Calculated properties

r2SCAN run on RuCeB2 (space group Pnma) finished: formation enthalpy = -0.6 eV per atom
r2SCAN run on HoPt2Si (space group Pnma) finished: formation enthalpy = -1.3 eV per atom
r2SCAN run on SrZnSe2O6 (space group P2_1/c) finished: formation enthalpy = -1.6 eV per atom
r2SCAN run on Pt8La3Sr (space group R3m) finished: formation enthalpy = -1.1 eV per atom
r2SCAN run on AuNi4Zr (space group F-43m) finished: formation enthalpy = -0.4 eV per atom
r2SCAN+rVV10 run on Pd2TlTe (space group P-6m2) finished: formation enthalpy = -0.3 eV per atom
r2SCAN+rVV10 run on GaCaP (space group Pnma) finished: formation enthalpy = -0.9 eV per atom
HSEsol run on Sn16GaBe15P32 (space group P-4) finished: formation enthalpy = -0.3 eV per atom
r2SCAN0 run on IrHf7BaO16 (space group P1) finished: formation enthalpy = -3.5 eV per atom
r2SCAN+rVV10 run on Y6GaTe2S3 (space group C2/m) finished: formation enthalpy = -1.8 eV per atom
r2SCAN run on BaCdO2 (space group Pnma) finished: formation enthalpy = -2.1 eV per atom
r2SCAN run on AlNd3C (space group Pm-3m) finished: formation enthalpy = -0.3 eV per atom
r2SCAN run on MnGe2Se4 (space group Ama2) finished: formation enthalpy = -0.3 eV per atom
r2SCAN+U run on Nb8Co8PbSr15O48 (space group F-43m) finished: formation enthalpy = -2.7 eV per atom
r2SCAN+rVV10 run on orthorhombic Ba2P2O7 finished: formation enthalpy = -3.1 eV per atom
r2SCAN run on HgMgTe2 (space group I-42d) finished: formation enthalpy = -0.6 eV per atom
HSE06 run on SrLa2WO7 (space group P21/c) finished: formation enthalpy = -3.1 eV per atom
r2SCAN run on Hf2Ta2CN3 (space group C2/m), no spin finished: formation enthalpy = -1.4 eV per atom
r2SCAN run on ScO (space group Pmmn) finished: formation enthalpy = -3.1 eV per atom
r2SCAN run on MnTaSi (space group P-62m) finished: formation enthalpy = -0.6 eV per atom
r2SCAN+rVV10 run on SnCa3Te4 (space group R-3m) finished: formation enthalpy = -1.5 eV per atom
r2SCAN+rVV10 run on Mg3As2 (space group Ia-3) finished: formation enthalpy = -0.8 eV per atom [experimental value: formation enthalpy = -421 kJ/mol (cubic)]
r2SCAN run on PdZr3 (space group Cmcm) finished: formation enthalpy = -0.3 eV per atom
r2SCAN run on beta-HgS finished: formation enthalpy = -0.2 eV per atom [experimental value: formation enthalpy = -53.6 kJ/mol (metacinnabar, 298.15 K)]